The etch step *TaO + *Cl → TaOCl(g) (the Ta is an adatom, and takes Cl from the terrace) on Ta(110) whose terrace holds 4.9 Cl atoms per nm² (1.23 nm² slab cell) was studied in r2SCAN+rVV10 (remark: other bonds change too), where its r(Ta-Cl) at the TS, bond formed equals 2.54 Å and its lower bound on the barrier's imaginary frequency along the reaction coordinate at the transition state equals 77 cm-1.